Task: estimate the transition-state theory on rev-vdW-DF2//r2SCAN+rVV10 result for the reaction [C8H17S]* + Ru(EtCp)2 → EtCp* + [C8H17S]Ru(EtCp) (Ru(EtCp)2 = bis(ethylcyclopentadienyl)ruthenium) at a full inhibitor layer of 1-octanethiol (bound by OctSH → C8H17S* + ½ H2; 5.6 per nm²) on clean (100)-oriented TiN surface (surface cell area 1.78 nm², p = 10 Pa) (remark: not checked against measurements; from a constrained structure, not a true saddle; its electronic state is in doubt; with estimated vibrations).
Answer: log10 of the first-order rate constant for reaction of the adsorbed species, in s⁻¹, at 250 °C -114.8

Q: What does transition-state theory on rev-vdW-DF2//r2SCAN+rVV10 give for the reaction Hf(NMe2)4 → C8H23HfN4* + H* (by C-H scission; Hf(NMe2)4 = tetrakis(dimethylamido)hafnium) at a full inhibitor layer of pyridine (bound by pyridine → C5H4N* + H*; 3.8 per nm²) on bare TiSi$_2$ (C54) (001) (surface cell area 1.57 nm², p = 10 Pa) (remark: not checked against measurements; the slab has a lower form; with estimated vibrations)?
A: The log10 of the first-order rate constant for reaction of the adsorbed species, in s⁻¹, at 250 °C is -13.1, the log10 of the rate constant of the reverse reaction in s⁻¹ at 250 °C is 5.3 and the log10 of the reactive sticking coefficient at 250 °C is -27.5.

Task: estimate the transition-state theory on optB88-vdW//r2SCAN+rVV10 result for tetrakis(dimethylamido)hafnium adsorbed on a full inhibitor layer of butanethiol (bound by BuSH + OH* → C4H9S* + H2O; 5.8 per nm²) on hexagonal La$_2$O$_3$(0001) surface with a hydroxyl density of 10.0 OH/nm² (1.20 nm² supercell) (remark: not checked against measurements; the slab has a lower form; the surface has many forms, and lower ones may exist; with estimated vibrations).
Answer: 150 °C rate constant for desorption as the intact molecule, as log10(k/s⁻¹) 10.2, 250 °C rate constant for desorption as the intact molecule, as log10(k/s⁻¹) 11.9 and 350 °C rate constant for desorption as the intact molecule, as log10(k/s⁻¹) 13.1

Task: estimate the optB88-vdW//r2SCAN+rVV10 result for the reaction MoCl5 → MoCl5* (between the inhibitors) at a full inhibitor layer of hexanethiol (bound by HexSH → C6H13S* + ½ H2; 5.9 per nm²), less one molecule per cell, on bare (110) face of molybdenum (1.54 nm² supercell) (remark: not checked against measurements; the adsorbed precursor is ionized, so this holds only at about one per cell; the inhibitors move aside, over an unknown barrier; the reference layer relaxed to a lower form; the top may be a constrained point on the way into the layer).
Answer: activation energy from the adsorbed state 0.66 eV

Task: estimate the transition-state theory on HSE06-D3(BJ)//r2SCAN+rVV10 result for the reaction O-H* + MoO2Cl2 → O-MoO2Cl* + HCl at a full inhibitor layer of ethanol (bound by EtOH + OH* → C2H5O* + H2O; 3.4 per nm²) on amorphous MoO$_3$ with 4.1 OH/nm² (model of the native oxide on Mo) (surface cell area 1.46 nm², p = 10 Pa) (remark: not checked against measurements; from a constrained structure, not a true saddle; one patch of a glass that a learned potential made; with estimated vibrations).
Answer: log10 of the first-order rate constant for reaction of the adsorbed species, in s⁻¹, at 400 °C 3.9

Task: estimate the transition-state theory on r2SCAN+rVV10 result for the reaction [C4H9S]* + MoCp2H2 → H* + [C4H9S]MoH(C5H5)2 (MoCp2H2 = bis(cyclopentadienyl)dihydridomolybdenum) at a full inhibitor layer of butanethiol (bound by BuSH → C4H9S* + ½ H2; 6.1 per nm²) on bare (110) face of tungsten (surface cell area 1.48 nm², p = 10 Pa) (remark: not checked against measurements; from a constrained structure, not a true saddle; with estimated vibrations).
Answer: log10(ν / s⁻¹) of the reaction out of the adsorbed state at 250 °C 12.2 and log10 of the first-order rate constant for reaction of the adsorbed species, in s⁻¹, at 250 °C -47.5

Task: estimate the optB88-vdW//r2SCAN+rVV10 result for the reaction O-[C3H9Si]* + LaCp3 → O-La(C5H5)2* + [C3H9Si]C5H5 (LaCp3 = tris(cyclopentadienyl)lanthanum) at a full inhibitor layer of (dimethylamino)trimethylsilane (bound by SiMe3(NMe2) + H* → SiC3H9* + C2H7N; 2.8 per nm²), less one molecule per cell, on amorphous SiO2 with 4.1 OH per nm² (1.45 nm² cell) (remark: not checked against measurements; one patch of a glass that a learned potential made; the slab has a lower form).
Answer: ΔE‡ relative to the separated reactants 1.82 eV, activation energy from the adsorbed state 3.10 eV, reaction energy with the products still adsorbed, referenced to the separated reactants 0.42 eV and net reaction energy with reactants and products at infinite separation 0.45 eV

Task: estimate the transition-state theory on rev-vdW-DF2//r2SCAN+rVV10 result for the reaction [C7H5O2]* + HfCl4 → Cl* + [C7H5O2]HfCl3* at a full inhibitor layer of benzoic acid (bound by PhCOOH → C7H5O2* + ½ H2; 5.4 per nm²) on bare (111) face of copper (surface cell area 1.48 nm², p = 10 Pa) (remark: not checked against measurements; an inhibitor lifts off the surface, over an unknown barrier; from a constrained structure, not a true saddle; includes a rearrangement of the surface; the top may be a constrained point on the way into the layer; with estimated vibrations).
Answer: Arrhenius parameter E$_a$ for the rate constant from the adsorbed state at 250 °C 1.86 eV, log10 of the first-order rate constant for reaction of the adsorbed species, in s⁻¹, at 250 °C -3.9 and log10 of the reactive sticking coefficient at 250 °C -18.2

Task: estimate the r2SCAN+rVV10 result for the reaction Mo(cht)(CO)2* + H2 → MoH(CO)2(cht·H)* (and then MoC9H10O2 leaves to the gas) on AlN(0001), with NH2 on three in four of the top Al atoms and NH3 on the rest, carrying the product of Mo(cht)(CO)3 → Mo(cht)(CO)2* + CO (1.00 nm² supercell) (remark: the polar slab has an unscreened field).
Answer: newly formed H-C bond length in the product 1.16 angstrom and newly formed Mo-H bond length in the product 1.73 angstrom

Q: What does HSE06-D3(BJ)//r2SCAN+rVV10 give for HfCl4 adsorbed on a full inhibitor layer of aniline (bound by aniline → C6H6N* + H*; 1.7 per nm²), less one molecule per cell, on HfO$_2$ (amorphous, bare surface) (1.19 nm² supercell) (remark: not checked against measurements; one patch of a glass that a learned potential made; the reference layer relaxed to a lower form)?
A: The E$_{ads}$ of the molecule (negative = bound) is -3.30 eV.

Task: estimate the transition-state theory on HSE06-D3(BJ)//r2SCAN+rVV10 result for the reaction Mo(MeCp)(CO)2(NO) → Mo(CO)2(NO)* + MeCp* (Mo(MeCp)(CO)2(NO) = dicarbonyl(methylcyclopentadienyl)(nitrosyl)molybdenum) on amorphous Ta$_2$O$_5$ with 4.7 OH/nm² (surface cell area 1.27 nm², p = 10 Pa) (remark: r2SCAN+rVV10 missed its lab check on sticking probabilities; one patch of a glass that a learned potential made; the saddle may be that of another motion; the slab has a lower form; with estimated vibrations).
Answer: log10 of the first-order rate constant for reaction of the adsorbed species, in s⁻¹, at 250 °C -4.9

Task: estimate the r2SCAN+rVV10 result for the reaction [C4H9Si]H* + Ru(EtCp)2 → [C4H9Si]Ru(EtCp)* + EtCpH (Ru(EtCp)2 = bis(ethylcyclopentadienyl)ruthenium) at a full inhibitor layer of butylsilane (bound by SiH3(nBu) → SiC4H10* + H2; 6.3 per nm²) on bare Ru(0001) (1.57 nm² cell) (remark: not checked against measurements; from a constrained structure, not a true saddle; the reference layer relaxed to a lower form).
Answer: ΔE‡ relative to the separated reactants 10.30 eV and activation energy from the adsorbed state 10.99 eV